Within LDA, polar orthorhombic (Pca21) ZrO2 with Gd on 6.25% of the cation sites and compensating vacancies on 1.56% of the O sites ((001) film at -1% biaxial strain, one quasi-random Zr30Gd2O63 cell, uniform polarization reversal with the polar and spacer layers swapping roles) (remark: the same calculation in r2SCAN+rVV10 missed its lab check; real films switch at far lower fields) is found to have an intrinsic coercive field from the maximum slope of the switching path, forward of 8.0 MV/cm and an intrinsic coercive field from max. dE/dP along the path, backward switching of 5.6 MV/cm.

Within PBEsol, wurtzite GaN with 8.33% B on the cation sublattice ((0001) film, -3% biaxial strain, Ga44B4N48 SQS cell, homogeneous polarization switching via the h-BN-like structure) (remark: the same calculation in r2SCAN+rVV10 missed its lab check; real films switch at far lower fields) is found to have an intrinsic coercive field from the maximum slope of the switching path, forward of 56.3 MV/cm and an intrinsic coercive field from max. dE/dP along the path, backward switching of 57.2 MV/cm.

Pca2₁ Hf0.5Zr0.5O2 with 6.25% Gd on cation sites, compensated by vacancies on 1.56% of O sites (biaxially strained (-3%) (111) film, single Hf15Zr15Gd2O63 SQS, coherent polarization reversal, O-crossing path through Pbcm (cation planes traversed)) was studied in PBEsol (remark: the same calculation in r2SCAN+rVV10 missed its lab check; real films switch at far lower fields), where its intrinsic coercive field from the maximum slope of the switching path, forward equals 13.3 MV/cm and its intrinsic coercive field from max. dE/dP along the path, backward switching equals 13.8 MV/cm.

polar orthorhombic (Pca21) Hf0.5Zr0.5O2 with Y on 6.25% of the cation sites and compensating vacancies on 1.56% of the O sites ((111) film at +1% biaxial strain, one quasi-random Hf15Zr15Y2O63 cell, uniform polarization reversal through the tetragonal structure) was studied in PBEsol (remark: the same calculation in r2SCAN+rVV10 missed its lab check; real films switch at far lower fields), where its intrinsic coercive field from the maximum slope of the switching path, forward equals 10.7 MV/cm and its intrinsic coercive field from max. dE/dP along the path, backward switching equals 8.4 MV/cm.